{"formula": "RbSnO(AsO4)", "sg": "Pna21", "xc": "r²SCAN", "hole mass (along c) [m_e]": 1.5, "hole mass (along b) [m_e]": 8.5}
{"formula": "rhombohedral Hg2GeS", "sg": "R3m", "xc": "r2SCAN+rVV10", "distance to the next valence band [eV]": 0.73}
{"formula": "LaH2At", "sg": "Pmmn", "xc": "r²SCAN", "energy above hull [meV/atom]": 24, "density [g/cm³]": 7.30, "formation energy with spin-orbit coupling [eV/atom]": -0.927}
{"formula": "triclinic CsHg2InCl8", "sg": "P-1", "xc": "r2SCAN+rVV10", "energy above hull [meV/atom]": 63, "cohesive energy [eV/atom]": 2.56, "density [g/cm³]": 4.45, "formation energy with spin-orbit coupling [eV/atom]": -1.274}